First-principles data

Task: estimate the DFT (PBEsol) result for a neutral vacant Rh site (VRh) (next to 4 Mg, 6 Rh and 4 Ti) in MgTi$_{2}$Rh$_{3}$ (P4/mmm) (24-atom simulation cell).
Answer: D(E) averaged from about 0.4 eV below to about 0.4 eV above E$_{F}$ 0.794 states/eV per atom

Q: What does DFT (PBEsol) give for a neutral vacant Si site (VSi) in USiSe (I4/mmm) (30-atom simulation cell)?
A: The D(E) averaged from about 0.4 eV below to about 0.4 eV above E$_{F}$ is 1.769 states/eV per atom, the spin polarisation in the vicinity of the Fermi level is 63.14 %, the net magnetic moment of the simulation cell (spin only) is 17.54 Bohr magnetons and the maximum local spin moment is 1.681 Bohr magnetons.

Q: What does r2SCAN+SOC give for neutral antisite In on the La sublattice (InLa) (18-fold site) in La$_{3}$Au$_{8}$In$_{3}$ (C2/m) (28-atom simulation cell)?
A: The D(E) averaged from about 0.4 eV below to about 0.4 eV above E$_{F}$ is 0.457 states/eV per atom.

Task: estimate the MGGAC result for ordered PuSb$_{0.5}$P$_{0.5}$ (P4/mmm).
Answer: D(E) averaged from about 0.4 eV below to about 0.4 eV above E$_{F}$ 1.583 states/eV per atom, spin polarisation in the vicinity of the Fermi level 96.55 % and maximum local spin moment 4.993 Bohr magnetons

Task: estimate the HSE06+D3(BJ) result for HfZrPtTe$_{6}$ (P3m1).
Answer: D(E) averaged from about 0.4 eV below to about 0.4 eV above E$_{F}$ 0.173 states/eV per atom

Task: estimate the DFT (r2SCAN) result for RuFeIr$_{4}$ (Pmmm).
Answer: D(E) averaged from about 0.4 eV below to about 0.4 eV above E$_{F}$ 0.937 states/eV per atom, spin polarisation in the vicinity of the Fermi level -1.78 % and maximum local spin moment 3.045 Bohr magnetons

Task: estimate the v2-sregTM result for a neutral B interstitial (B$_{\mathrm{i}}$) in Ta$_{7}$Cr (R$\bar{3}$m) (32-atom simulation cell).
Answer: D(E) averaged from about 0.4 eV below to about 0.4 eV above E$_{F}$ 1.125 states/eV per atom

Q: What does DFT (r2SCAN) give for Cd replacing Zn (CdZn) in ZnNiGaO$_{4}$ (Imma) (1/4 substitution)?
A: The D(E) averaged from about 0.4 eV below to about 0.4 eV above E$_{F}$ is 0.175 states/eV per atom, the spin polarisation in the vicinity of the Fermi level is 99.88 %, the net magnetic moment of the simulation cell (spin only) is 4 Bohr magnetons and the maximum local spin moment is 0.921 Bohr magnetons.

Q: What does MGGAC give for ordered ZrTiGe$_{0.5}$Si$_{0.5}$ (P4mm)?
A: The D(E) averaged from about 0.4 eV below to about 0.4 eV above E$_{F}$ is 0.741 states/eV per atom.

Q: What does hybrid DFT (HSE06) give for neutral antisite N on the C sublattice (NC) (next to 4 Nb and 1 Ti) in TiNbCN (P$\bar{6}$m2) (36-atom simulation cell)?
A: The D(E) averaged from about 0.4 eV below to about 0.4 eV above E$_{F}$ is 0.401 states/eV per atom.

Task: estimate the rev-vdW-DF2 result for Nb replacing Ta (NbTa) in HfTaSnSe$_{6}$ (P3m1) (1/4 substitution).
Answer: D(E) averaged from about 0.4 eV below to about 0.4 eV above E$_{F}$ 0.281 states/eV per atom

Q: What does DFT (r2SCAN) give for Au substituting for Ni in IrNi (R-3m) (1 in 16)?
A: The D(E) averaged from about 0.4 eV below to about 0.4 eV above E$_{F}$ is 1.345 states/eV per atom.

Q: What does DFT (r2SCAN) give for Ag$_{3}$Pd$_{5}$ (Imm2)?
A: The D(E) averaged from about 0.4 eV below to about 0.4 eV above E$_{F}$ is 0.835 states/eV per atom and the ΔE$_{mix}$ vs. P63/mmc Ag and P63/mmc Pd is -57.53 meV per atom.

Task: estimate the MS-B86bl result for a neutral Au-on-Ga antisite (4-fold site) in CaAuZnGa2 (Imm2) (25-atom cell).
Answer: D(E) averaged from about 0.4 eV below to about 0.4 eV above E$_{F}$ 0.386 states/eV per atom

Task: estimate the HSEsol result for a neutral vacant Y site (VY) (next to 16 Ga) in Y$_{2}$PdGa$_{7}$ (P4mm) (30-atom simulation cell).
Answer: D(E) averaged from about 0.4 eV below to about 0.4 eV above E$_{F}$ 0.268 states/eV per atom

Q: What does PBEsol+SOC give for Ga replacing Ni (GaNi) (next to 3 Co, 3 Cu and 6 Ni) in CoNiCu$_{2}$ (P3m1) (doped with 25% gallium)?
A: The D(E) averaged from about 0.4 eV below to about 0.4 eV above E$_{F}$ is 0.772 states/eV per atom, the net magnetic moment of the simulation cell (spin only) is 6.636 Bohr magnetons, the maximum local spin moment is 1.663 Bohr magnetons and the largest single-atom μ$_{orb}$ (magnitude) is 0.082 Bohr magnetons.

Q: What does HISS give for a neutral Y vacancy in YFeGe2 (R-3m) (32-atom cell) (remark: not the ground state)?
A: The D(E) averaged from about 0.4 eV below to about 0.4 eV above E$_{F}$ is 0.243 states/eV per atom, the spin polarisation in the vicinity of the Fermi level is -1.96 % and the maximum local spin moment is 2.991 Bohr magnetons.

Task: estimate the hybrid DFT (HSE06) result for SrScAs (I4/mmm).
Answer: D(E) averaged from about 0.4 eV below to about 0.4 eV above E$_{F}$ 0.771 states/eV per atom

Task: estimate the DFT (PBEsol) result for Bi replacing Si (BiSi) (site 2 of 2) in CaSi$_{3}$ (I4/mmm) (1/48 substitution).
Answer: D(E) averaged from about 0.4 eV below to about 0.4 eV above E$_{F}$ 0.349 states/eV per atom

Task: estimate the rVV10 result for Ga replacing Al (GaAl) in Cu$_{3}$AlTe$_{4}$ (P$\bar{4}$3m) (1/4 substitution).
Answer: D(E) averaged from about 0.4 eV below to about 0.4 eV above E$_{F}$ 0.498 states/eV per atom

Q: What does HISS give for Ca$_{4}$PdAg (P4/mcc)?
A: The D(E) averaged from about 0.4 eV below to about 0.4 eV above E$_{F}$ is 0.574 states/eV per atom.

Q: What does DFT (PBEsol) give for a neutral vacant Al site (VAl) (next to 6 Al and 6 Cu) in eta2-AlCu (C2/m) (30-atom simulation cell)?
A: The D(E) averaged from about 0.4 eV below to about 0.4 eV above E$_{F}$ is 0.235 states/eV per atom.

Task: estimate the optPBE-vdW result for Sn$_{3}$Se$_{4}$ (R$\bar{3}$m).
Answer: D(E) averaged from about 0.4 eV below to about 0.4 eV above E$_{F}$ 0.463 states/eV per atom

Task: estimate the DFT (r2SCAN) result for Ba$_{2}$MoO$_{4}$ (I4/mmm).
Answer: D(E) averaged from about 0.4 eV below to about 0.4 eV above E$_{F}$ 0.391 states/eV per atom

Task: estimate the r2SCAN-L result for SrMg$_{4}$Ga$_{2}$ (Cmmm).
Answer: D(E) averaged from about 0.4 eV below to about 0.4 eV above E$_{F}$ 0.406 states/eV per atom

Q: What does rev-vdW-DF2 give for ZrPt2S2Te4 (P3m1)?
A: The D(E) averaged from about 0.4 eV below to about 0.4 eV above E$_{F}$ is 0.443 states/eV per atom.

Task: estimate the DFT (r2SCAN) result for a neutral vacant N site (Va$_{\mathrm{N}}$) (next to 3 Ti and 3 V) in Hf$_{2}$Ti$_{2}$VN$_{5}$ (R$\bar{3}$m) (40-atom simulation cell).
Answer: D(E) averaged from about 0.4 eV below to about 0.4 eV above E$_{F}$ 0.440 states/eV per atom

Task: estimate the DFT (r2SCAN) result for Sc2NiGa (P4/mmm).
Answer: D(E) averaged from about 0.4 eV below to about 0.4 eV above E$_{F}$ 0.580 states/eV per atom

Q: What does DFT (r2SCAN) give for a neutral Ni vacancy in RhNiAuIn (F-43m) (32-atom cell)?
A: The D(E) averaged from about 0.4 eV below to about 0.4 eV above E$_{F}$ is 0.591 states/eV per atom.

Task: estimate the SOGGA result for Zn substituting for Ga (next to 5 Ga) in BaCoGa6 (P4/mmm) (8.33% Zn).
Answer: D(E) averaged from about 0.4 eV below to about 0.4 eV above E$_{F}$ 0.537 states/eV per atom

Q: What does rev-vdW-DF2 give for Sc$_{3}$TaNb$_{2}$C$_{6}$ (C2/m)?
A: The D(E) averaged from about 0.4 eV below to about 0.4 eV above E$_{F}$ is 0.169 states/eV per atom.

Task: estimate the DFT (PBEsol) result for Zn replacing Ag (ZnAg) in Ru$_{6}$CoAg (P4/mmm) (1/4 substitution).
Answer: D(E) averaged from about 0.4 eV below to about 0.4 eV above E$_{F}$ 1.282 states/eV per atom